DFT results

r2SCAN+rVV10 run on BiSi3Te6 (space group No. 12) finished: total magnetic moment per atom = 0.0 Bohr magnetons per atom
DFT (r2SCAN) run on Re2O5F (space group No. 123) finished: total magnetic moment per atom = 0.0 Bohr magnetons per atom